First-principles data

ωB97M-V/C-PCM//B3LYP-D4 predicts that the hydrolysis of the Si-H bond of Si(GeH$_{3}$)(SiH$_{3}$)$_{2}$-H (SiGe cluster model) in water (3 additional explicit water molecules, pure water, associative mechanism) (remark: this method missed its lab check; the change with temperature is unreliable) has a log10 of the Eyring rate per bond in s⁻¹ (80 °C, in pure water) of -10.5 and a log10 of the Eyring rate per bond in s⁻¹ (160 °C, in pure water) of -7.8.
r2SCAN+rVV10 predicts that RuO4 adsorbed on a full inhibitor layer of hexanethiol (bound by HexSH → C6H13S* + ½ H2; 6.1 per nm²) on Cu(111) (clean surface) (1.48 nm² supercell) (remark: not checked against measurements; the adsorbed precursor has a lower state, perhaps behind a barrier) has a molecular adsorption energy (negative if bound) of -0.80 eV.
transition-state theory on rev-vdW-DF2//r2SCAN+rVV10 predicts that the reaction MoCl5 → MoCl4* + Cl* at a full inhibitor layer of bis(dimethylamino)dimethylsilane (bound by SiMe2(NMe2)2 → SiC6H17N2* + ½ H2; 1.9 per nm²), less one molecule per cell, on Ru(0001) (clean surface) (lateral cell area 1.57 nm², under 10 Pa of gas) (remark: not checked against measurements; the product can fall back, so it assumes a further step that takes 1 s; with estimated vibrations) has a log10 of the net rate per site in s⁻¹, ignoring competing reactions (250 °C) of 2.1, a log10 of the net rate per site in s⁻¹, ignoring competing reactions (400 °C) of 1.8 and a log10 of the net rate per site in s⁻¹, ignoring competing reactions (550 °C) of 1.6.
PBE0-D3(BJ)/SMD//B3LYP-D4 gives the aqueous cleavage of the Si-N bond of Si(NH2)3-NHSi(NH2)3 (a cluster model of silicon nitride) by H3PO4 (3 further explicit waters, etchant at 1 mol/L, associative path) (remark: this method missed its lab check) a Gibbs energy of the product complex relative to the separated reactants (25 °C) of -122.2 kJ/mol.
transition-state theory on optB88-vdW//r2SCAN+rVV10 predicts that SiH4 adsorbed on amorphous HfO2 with 6.7 OH per nm² (1.19 nm² cell, gas at 10 Pa) (remark: not checked against measurements; one patch of a glass that a learned potential made) has a log10 of the equilibrium fractional coverage by the intact molecule, ignoring reactions (250 °C) of -6.6.
ωB97M-V/C-PCM//B3LYP-D4 with no outer waters predicts that the anation of [Al(H$_{2}$O)$_{6}$]³⁺ by C$_{2}$H$_{4}$NO$_{2}$⁻ in aqueous medium to yield [Al(C$_{2}$H$_{5}$NO$_{2}$)(OH)(H$_{2}$O)$_{4}$]²⁺ and H$_{2}$O (ligand, in any protonation state: glycinate) (remark: the same calculation in ωB97M-V/SMD missed its lab check) has a log10 of the binding constant at 25 °C of 29.6.
HSE06 on r2SCAN geometries predicts that the nearest metal to an H on metal at an O vacancy holding two H (charge 0) in amorphous In-Ga-Zn oxide (In:Ga:Zn = 2:1:1) (remark: such values missed their lab check, which had only other elements; a learned potential made the glass; some sites include a lasting rearrangement of the glass) has a size of the quadrupole coupling C_Q of ¹¹⁵In (mean over 5 sites where that is In) of 252 MHz, a size of the quadrupole coupling C_Q of ¹¹⁵In (lowest of 5 sites where that is In) of 121 MHz, a size of the quadrupole coupling C_Q of ¹¹⁵In (highest of 5 sites where that is In) of 351 MHz and a scatter (1σ) of the size of the quadrupole coupling C_Q of ¹¹⁵In (over 5 sites where that is In) of 95 MHz.
RPBE//rev-vdW-DF2 predicts that the overall reaction Mo(CH$_{2}$CHCHCH$_{2}$)$_{3}$(g) + 3 CH$_{3}$CH(CH$_{3}$)OH(g) → Mo(s) + 3 CH$_{3}$C(CH$_{3}$)O(g) + 6 C$_{2}$H$_{4}$(g) (remark: this method missed its lab check, putting depositions too far uphill) has an electronic reaction energy of 0.44 eV, a reaction free energy with each gas at 1 bar (200 °C) of -4.40 eV, a reaction free energy with each gas at 1 bar (300 °C) of -5.31 eV and a reaction free energy with each gas at 1 bar (400 °C) of -6.21 eV.
ωB97X-D3(BJ) gives an intermediate species in the vapor-phase ligand exchange of Ti(CH$_{3}$)Cl$_{3}$ with AlH$_{3}$ producing TiH(CH$_{3}$)Cl$_{2}$ and AlH$_{2}$Cl (singlet state, old and new bonds both present) a Al-Cl distance (bond that the reaction forms) of 2.24 Å and a Al-Cl Mayer bond order (bond that the reaction forms) of 0.70.
r2SCAN-D4//ωB97X-D3(BJ) gives gaseous Co(MeCp)2 (name: bis(methylcyclopentadienyl)cobalt) (remark: the double hybrid and the other functionals disagree) a vertical ionization energy of 5.22 eV and an adiabatic ionization energy of 5.02 eV.
PBEsol on r2SCAN geometries gives an extra Zn atom in amorphous Ta4N5 (relaxed from the largest voids, mean over sites) (remark: the same calculation in r2SCAN missed its lab check; a learned potential made the glass; the glass settled further at some sites; single hops understate the barrier to diffusion) a barrier of the easiest single hop of 0.91 eV and a solution energy at the easiest hop's saddle (against bulk Zn) of 1.77 eV.
HSE06 hybrid DFT predicts that Be on Al's site next to a vacancy of Al in wurtzite AlN in P63mc (net spin 0 μB at charge -2 and 1 μB at charge -3) (remark: the spin is unsure; may be a broken-symmetry spin state; the pair isn't bound at some charges; such values missed their lab check) has an emission width at 0 K (electron capture at charge -2) of 0.55 eV and an emission width at 0 K (hole capture at charge -3) of 0.46 eV.
transition-state theory on HSE06-D3(BJ)//r2SCAN+rVV10 predicts that tetraisopropoxohafnium adsorbed on a full inhibitor layer of (dimethylamino)trimethylsilane (bound by SiMe3(NMe2) + H* → SiC3H9* + C2H7N; 2.8 per nm²), less one molecule per cell, on amorphous SiO$_{2}$ surface with an OH density of 4.1 nm⁻² (lateral cell area 1.45 nm², under 10 Pa of gas) (remark: not checked against measurements; crowded by its periodic images; one patch of a glass that a learned potential made; the slab has a lower form; with estimated vibrations) has a log10 of the equilibrium fractional coverage by the intact molecule, ignoring reactions (250 °C) of -7.7.
PBEsol ΔSCF on r2SCAN+rVV10 geometries gives an N atom (in C6H18HfN3; bonded to 2 C and Hf, and to Ge of the surface) of the adsorbed product of the step Hf(NMe2)4 → Hf(NMe2)3* + NMe2* on bare Ge(100) in the p(2×2) buckled-dimer reconstruction (surface coverage 0.78 nm⁻²) (remark: its lab check passed, but had no case like this; the product may have lower forms) a core-level N 1s binding energy (from the vacuum level of the adsorbate-free surface, calibrated to one measured line) of 403.97 eV.
HSE06 + a hydrogenic model with r2SCAN's band mass predicts that interstitial lithium in orthorhombic tritantalum pentanitride (remark: a lower state may be missing; this method missed its lab check) has a transition level above valence band (+1/0) of 2.27 eV and a transition level below conduction band (+1/0) of 0.00 eV.
ωB97M-V//ωB97X-D3(BJ) gives the gas-phase reaction OsOF⁻ → OsO + F⁻ (remark: not checked against measurements; a ground state's spin is unsure; spin-contaminated; lacks the spin-orbit correction) a dissociation energy at 0 K of 4.96 eV.
LAK on r2SCAN geometries gives a Ga atom (neighbours O at 1.79, 1.85, 1.89 and 1.92 Å; nearest metal Zn at 2.82 Å; 4.07 Å from the defect) at an O vacancy holding one H (charge 0; as H on metal; the missing O was bonded to 1 In, 1 Ga and 1 Zn; nearest metals Zn at 1.7 Å, In at 2.0 Å, Ga at 2.4 Å, Ga at 3.4 Å and Ga at 3.6 Å) in amorphous InGaZnO4 (cooled at 3 K/ps) (remark: not checked against measurements; a learned potential made the glass; the isotropic part lacks core polarization; this form is never the stable one in HSE06) an isotropic ⁶⁹Ga hyperfine coupling of 41.6 MHz, a principal ⁶⁹Ga hyperfine value (smallest in size) of 39.3 MHz, a principal ⁶⁹Ga hyperfine value (middle in size) of 39.6 MHz and a principal ⁶⁹Ga hyperfine value (largest in size) of 45.8 MHz.
scalar-relativistic r2SCAN gives a free pair of neutral calcium and copper atoms (energetically most favorable electronic state identified) an energy of the next electron configuration found above the lowest (1.2 Å apart) of 0.49 eV, an energy of the next electron configuration found above the lowest (1.3 Å apart) of 0.34 eV, an energy of the next electron configuration found above the lowest (1.4 Å apart) of 0.19 eV, an energy of the next electron configuration found above the lowest (1.5 Å apart) of 0.03 eV, an energy of the next electron configuration found above the lowest (1.6 Å apart) of 0.13 eV and an energy of the next electron configuration found above the lowest (1.8 Å apart) of 0.45 eV.
HSE06 on r2SCAN geometries gives the metal with the most spin at an O vacancy (charge +1) in amorphous In-Zn oxide (In:Zn = 1:5) (remark: not checked against measurements; a learned potential made the glass; the isotropic part lacks core polarization; such forms are almost never the stable ones; most sites may ionize in a larger cell) an isotropic ⁶⁷Zn hyperfine coupling (mean over 6 sites where that is Zn) of 219 MHz, an isotropic ⁶⁷Zn hyperfine coupling (lowest of 6 sites where that is Zn) of 120 MHz, an isotropic ⁶⁷Zn hyperfine coupling (highest of 6 sites where that is Zn) of 352 MHz and a scatter (1σ) of the isotropic ⁶⁷Zn hyperfine coupling (over 6 sites where that is Zn) of 97 MHz.
CCSD(T)//ωB97X-D3(BJ) gives the gas-phase dissociation ReO2(OMe) → ReO(OMe) + O (remark: not checked against measurements; some of this molecule's thresholds have a large triples correction) a bond dissociation energy at 0 K of 7.00 eV.
transition-state theory on ωB97M-V//r2SCAN+rVV10 predicts that the reaction [C4H11O3Si]* + Mo(CO)6 → [C4H11O3Si]Mo(CO)5* + CO at a full inhibitor layer of butyltrihydroxysilane (bound by Si(nBu)(OH)3 + NH2* → SiC4H11O3* + NH3; 3.4 per nm²) on amorphous Si$_{3}$N$_{4}$ with 4.3×10¹⁴ cm⁻² NH$_{2}$ and 4.3×10¹⁴ cm⁻² NH (lateral cell area 1.16 nm², under 10 Pa of gas) (remark: not checked against measurements; from a constrained structure, not a true saddle; its edge-sharing tetrahedra may be unusually reactive; one patch of a glass that a learned potential made; the slab has a lower form; with estimated vibrations) has a Arrhenius activation energy of the reaction from the adsorbed state (250 °C) of 1.58 eV, a log10 of the rate constant of the reaction from the adsorbed state in s⁻¹ (250 °C) of -3.0 and a log10 of the reaction probability per collision (250 °C) of -15.1.
r2SCAN+rVV10 predicts that Hf$_{0.5}$Zr$_{0.5}$O$_{2}$ (polar orthorhombic Pca2₁) doped with Y on 6.25% of the cation sublattice and charge-balanced by vacancies on 1.56% of O sites (polar-phase (111) in-plane lattice, ε$_{∥}$ = +1%, this phase in its lowest-energy epitaxial orientation, single quasirandom Hf$_{15}$Zr$_{15}$Y$_{2}$O$_{63}$ supercell) (remark: not checked against measurements) has an energy relative to the polar Pca21 film of 0.0 meV per formula unit.
RPBE ΔSCF on r2SCAN+rVV10 geometries gives a B atom (in B2H4; bonded to 3 H and B, and to Ru of the surface) of reacted B2H6 (split into B2H4 (on Ru) and 2 × H (on Ru)) on bare RuAl(110) (coverage 1.00 per nm²) (remark: its lab check passed, but had no case like this; other products may be lower) a core-level B 1s binding energy (from the Fermi level, calibrated to one measured line) of 188.56 eV.
scalar-relativistic CCSD(T) gives a free pair of neutral bromine and strontium atoms (unrestricted formalism, lowest electronic state obtained) (remark: unlike r2SCAN's) a net number of unpaired spins (1.3 Å apart) of 1.
PBE0-D3(BJ) predicts that the gas-phase reaction BMe2(Me-amd) → BMe2 + Me-amd (Me-amd: N,N'-dimethylacetamidinato) has a B-N distance to the leaving ligand in the reactant of 1.608 Å, a total Wiberg-Mayer bond order to the leaving ligand of 1.47, a Bader charge on the leaving ligand in the reactant of -0.71 e and an electronic dissociation energy to unrelaxed fragments of 621 kJ/mol.
HSE06 on r2SCAN geometries gives an In atom (neighbours O at 2.08, 2.08, 2.20, 2.23, 2.29 and 2.50 Å; nearest metal Ga at 3.03 Å; 3.99 Å from the defect) at interstitial H (charge 0; as H on metal; nearest metals Zn at 1.8 Å, Ga at 2.2 Å, In at 2.5 Å, Ga at 3.2 Å and Ga at 3.4 Å) in amorphous mixed oxide of indium, gallium and zinc in the atomic proportions 2:3:1 (remark: a learned potential made the glass; the structure isn't a minimum in HSE06; this method's Ga and In couplings were 30 to 70% too small in two measured radicals; the isotropic part lacks core polarization; this form is never the stable one in HSE06) an isotropic ¹¹⁵In hyperfine coupling of -43.5 MHz, a principal ¹¹⁵In hyperfine value (smallest in size) of -32.9 MHz, a principal ¹¹⁵In hyperfine value (middle in size) of -48.3 MHz and a principal ¹¹⁵In hyperfine value (largest in size) of -49.3 MHz.
transition-state theory with Eckart tunneling on ωB97M-V//ωB97X-D3(BJ) predicts that the gas-phase reaction Al(CH3CH(CH3)O)(CH3)2 + cyclo[OSiH2OSiH2OSiH2OSiH2] → Al(OSiH2OSiH2OSiH2OSiH2CH3)(CH3CH(CH3)O)(CH3) (second reactant: a molecular model of a siloxane ring of four Si; surface modeled: silica) (remark: not checked against measurements) has a log10 of the reaction probability per collision (100 °C, high-pressure limit) of -12.1, a log10 of the reaction probability per collision (200 °C, high-pressure limit) of -11.3, a log10 of the reaction probability per collision (300 °C, high-pressure limit) of -10.8 and a log10 of the reaction probability per collision (400 °C, high-pressure limit) of -10.3.
scalar-relativistic MP2 gives a free pair of neutral sulfur and titanium atoms (lowest-energy state found, zero impact parameter, as a function of c.m. collision energy) (remark: not checked against measurements) a distance of closest approach (at 1 eV) of 1.561 Å, a distance of closest approach (at 3 eV) of 1.508 Å, a distance of closest approach (at 10 eV) of 1.380 Å, a distance of closest approach (at 30 eV) of 1.182 Å, a distance of closest approach (at 100 eV) of 0.925 Å and a distance of closest approach (at 300 eV) of 0.699 Å.
RPBE at r2SCAN's lattice predicts that strontium incorporated on the hafnium sublattice neighboring nitrogen incorporated on the oxygen sublattice in HfZrO$_{4}$ (hafnium zirconate) in No. 7 (polar orthorhombic phase, Hf and Zr in alternate (001) planes, charge 0, at a 3-fold site of O, C1 symmetry, local vibrational mode: the only one, mainly a stretch of O-N) (remark: its lab check passed, but had no case like this) has a harmonic wavenumber of 992 cm-1.
r2SCAN-D4//ωB97X-D3(BJ) predicts that dissociative electron ionisation of an isolated ReO$_{3}$H molecule into ReO$_{3}$⁺, atomic hydrogen and 2 outgoing electrons (remark: not checked against measurements) has a thermochemical threshold energy at 0 K of 13.92 eV.
HSE06 hybrid DFT gives interstitial fluorine in MgO (magnesium monoxide) (ground-state configuration along the migration path) (remark: not checked against measurements) a lowest principal value of the elastic dipole (positive if it expands the crystal) (charge +1, Fermi level at the valence band top) of 11.2 eV, a middle principal value of the elastic dipole (positive if it expands the crystal) (charge +1, Fermi level at the valence band top) of 14.3 eV and a highest principal value of the elastic dipole (positive if it expands the crystal) (charge +1, Fermi level at the valence band top) of 21.8 eV.
r2SCAN+rVV10 gives the band of the bend of GeH bonded to Ge and two Si (2 modes per cell) at the reacting site before the step GeH3* → GeH* + H2(g) (at two bonded surface atoms (Ge-GeH3 and Ge-H)) on otherwise hydrogen-covered silicon (110) face (cell area 1.3 nm²) a harmonic wavenumber (intensity-weighted mean) of 579 cm-1 and a harmonic wavenumber with D in place of H of 416 cm-1.